Formula & System & Method & Remark & Result & observed \\
\hline
wurtzite-type Al0.67Sc0.33N with boron substituted on 16.7% of the cation sites & (0001) layer biaxially strained by -2%, one Al24Sc16B8N48 quasirandom cell, no configurational averaging & LDA & not checked against measurements & lattice parameter a 3.135 Å; c-axis length 4.884 Å & - \\
perovskite-phase SrTiO3 with Zr occupying 6 of the Ti sites in 8 formula units & single SQS, zero stress, space group P21, pseudocubic axes with a ≤ b ≤ c & r²SCAN+rVV10 & not checked against measurements & lattice parameter a 4.049 Å; b 4.053 Å; cell length c 4.062 Å; volume per f.u. 66.65 Å^3; avg. ∠M–X–M (X = anion linking MX₆ octahedra) 159.1 ° & - \\
Zr-doped anatase TiO2 (1 Zr replacing Ti per 8 f.u.) & (101) film at +2% biaxial strain, space group P1, the ideal anatase cell's axes & PBEsol & not checked against measurements & lattice parameter a 3.747 Å; b 3.872 Å; cell length c 9.862 Å; volume per f.u. 35.76 Å^3; maximum deviation from 90° of the angles between lattice vectors 1.6 ° & - \\
Pca2_1 HfO2:(Gd,Ti) with 12.5% Gd and 6.25% Ti on the cation sublattice and 3.12% charge-compensating V_O on the O sublattice & zero stress, one Hf26Gd4Ti2O62 special quasirandom structure (SQS) & PBEsol & not checked against measurements; the polar phase is strongly distorted & lattice parameter a 5.207 Å; lattice parameter b 5.076 Å; c-axis length 5.085 Å & - \\
polar orthorhombic (Pca21) Hf0.5Zr0.5O2 with N on 3.12% of the anion sites and compensating vacancies on 1.56% of the O sites & (001) film at +2% biaxial strain, one quasi-random Hf16Zr16O61N2 cell & LDA & not checked against measurements & lattice parameter a 5.298 Å; lattice parameter b 5.099 Å; c-axis length 4.968 Å & - \\
(Zn, Mo) co-doped layered hexagonal GaN with 6.25% Zn and 2.08% Mo on the cation sites, layers held flat & zero stress, one Ga44Zn3MoN48 special quasirandom structure (SQS) & PBEsol & not checked against measurements & lattice parameter a 3.312 Å; c-axis length 4.739 Å & - \\
blue gold (AuIn2) & - & RPBE & - & lattice parameter a 6.7832 Å & a = 6.52 Å (fluorite, 298 K) \\
polar orthorhombic (Pca21) Hf0.5Zr0.5O2 with Y on 6.25% of the cation sites, Ge on 3.12% of the cation sites and compensating vacancies on 1.56% of the O sites & stress-free, one quasi-random Zr15Hf14Y2GeO63 cell & PBEsol & not checked against measurements & lattice parameter a 5.243 Å; lattice parameter b 5.051 Å; c-axis length 5.080 Å & - \\
zinc blende AlN co-doped with 8.33% Zn and 4.17% V on the cation sites & zero stress, one Al42Zn4V2N48 special quasirandom structure (SQS) & LDA & not checked against measurements & lattice parameter a 4.362 Å & - \\
rutile TiO2 with 2 Ga for Ti and 2 Sb for Ti in 8 formula units & lowest arrangement found, stress-free, space group Cmmm, the ideal rutile cell's axes a ≤ b & LDA & not checked against measurements & lattice parameter a 4.579 Å; b 4.579 Å; cell length c 2.967 Å; volume per f.u. 31.11 Å^3; maximum deviation from 90° of the angles between lattice vectors 0.1 ° & - \\
Mg and Ti co-doped wurtzite AlN (8.33% and 8.33% of cation sites, respectively) & (0001) layer biaxially strained by -1%, one Al40Mg4Ti4N48 quasirandom cell, no configurational averaging & PBEsol & not checked against measurements & lattice parameter a 3.124 Å; c-axis length 5.022 Å & - \\
polar orthorhombic (Pca21) ZrO2 with Gd on 6.25% of the cation sites and compensating vacancies on 1.56% of the O sites & (111) film at +1% biaxial strain, one quasi-random Zr30Gd2O63 cell & PBEsol & not checked against measurements & lattice parameter a 5.281 Å; lattice parameter b 5.095 Å; c-axis length 5.137 Å & - \\